DFT results

* CsLa3SnTe3 (P21/m, #11), (102)-oriented surface: r²SCAN+rVV10 surface formation energy 0.54 J m⁻²
* Y2Si2O7 (C2/c): r²SCAN+rVV10 heat of formation -3.46 eV/atom
* Ba4Cd4Ge19 (I-43m), (211) surface: r2SCAN meta-GGA (remark: may be polar) surface formation energy 0.67 J m⁻²
* Bi2Cd3OF10 (P1, #1): r²SCAN+rVV10 average volume per atom 13.6 A^3/atom
* La7Mn7TaO24 (R3, #146): HSE06 hybrid DFT heat of formation -2.77 eV/atom
* VRu3Ir2 (P-62m): r²SCAN, from the Fermi surface direction-averaged plasma frequency 4.84 eV
* Ti3CN (P3112, #151): r2SCAN meta-GGA heat of formation -1.32 eV/atom
* Zr2Ta4Ni6Al (R-3m, #166): r2SCAN meta-GGA mass per unit volume 11.41 g/cc, E_compound − E_competing phases 44 meV per atom, atomization energy per atom 6.12 eV/atom, density of states at the Fermi level 0.82 per eV per atom